Calculated properties

Formula; Symmetry; System; Theory; Result
MgFeSiO4; Pnma; at 600 K; r2SCAN+U; "median speed of heat-carrying phonons along the highest-κ direction 3.0 km/s; median lifetime of heat-carrying phonons along the direction of highest thermal conductivity 2.0 ps"
F6MnPt; R-3; 600 K; r2SCAN+U; "frequency ω at which the normalized cumulative κ_L reaches 50% 50 cm^-1; frequency ω at which the normalized cumulative κ_L reaches 90% 140 cm^-1"